Calculations on CuTiGe(100) in No. 63 (5.6 Å slab) with DFT (PBE) yield a surface energy per unit area of 1.6 J/m2. With HSEsol, we obtain for a (001) film of FeS2 (about 8 Å thick, with Te for the outermost S) an electron affinity χ of 4.0 eV. With PBE+D3, we obtain for beta-AgMgSb(100) in No. 129 (11.1 Å slab) an E_vac − EF of 4.1 eV. Calculations on a neutral silver interstitial (Agᵢ) in ScAgGe in No. 157 (27 atoms per supercell, pure elements as reference) with DFT (PBEsol) yield an E_form of 3.5 eV. With DFT (PBE), we obtain for a (010)-oriented film of TiMo (thickness ≈ 12 Å, indexed as {110} in the underlying cubic cell, Ta substituted for the outermost Ti) an average nearest-neighbour interatomic distance of 2.680 Å, a geometric thickness (center to center of the outermost atoms) of 9.423 Å and a substituent–host nearest-neighbor distance in the film of 2.684 Å. Calculations on a (001)-oriented film of cesium iodide (approx. thickness 8 Å, Rb instead of the outermost Cs) with r2SCAN meta-GGA yield a computed E_gap of 4.5 eV. Calculations on the (110) surface of LaSO in Cmce (8.0 Å film) with revTPSS yield a valence band maximum below the vacuum level of 3.6 eV. With r2SCAN meta-GGA, we obtain for TiMoPt₂Ni₂(010) in No. 8 (5.5 Å slab) a density of electronic states g(E) within roughly 0.2 eV on either side of the Fermi level of 0.875 states/eV per atom. Calculations on a substitutional fluorine impurity at the oxygen site (F_O) (next to 1 Hf and 2 Ti) in ordered Hf₁.₅Ti₁.₅N₂O₃ in No. 38 (1 out of 18) with r2SCAN meta-GGA yield a ΔE_sub of 0.1 eV. Calculations on rutile tin dioxide(100) in No. 136 (7.2 Å slab) with HSE06@PBE yield a computed Eg (direct) of 3.153 eV. In experiments on bulk SnO2 (tetragonal, P42/mnm), the band gap is 3.6 eV. Calculations on a neutral silicon vacancy defect (v_Si) (9-fold site) in LaMg₄Si₃ in No. 123 (simulation box of 32 atoms) with DFT (PBEsol) yield a maximum host-atom displacement Δr_max of 0.328 Å. With DFT (PBE), we obtain for ordered K₀.₅Rb₁.₅NiO₂ in No. 38 a formation energy per atom of -1.1 eV atom⁻¹. Calculations on neutral antisite silicon on the carbon sublattice (Si_C) in Si₇C in No. 115 (32-atom simulation cell, C-rich chemical potentials) with PET-OMAD-S (machine-learned potential) yield an E_form of -1.5 eV. Calculations on a neutral K vacancy (site 1 of 3) in K6Si2O7 in P21/c (30-atom cell, from the pure elements) with r2SCAN+D3(BJ) (remark: doubtful: it includes the strain energy of another functional's geometry) yield an E_form of 4.2 eV. With PBE+D3(BJ), we obtain for a free-standing 2D crystal of ordered PtS₀.₅Te₀.₅ in No. 160 (thickness of 3 layers) a computed E_gap of 0.0 eV. With DFT (PBEsol), we obtain for sodium tellurite in No. 147 a formation energy per atom of -1.5 eV atom⁻¹. When Na2TeO3 (P21/c) is measured, the formation enthalpy is -1003 kJ/mol, or -1.733 eV/atom.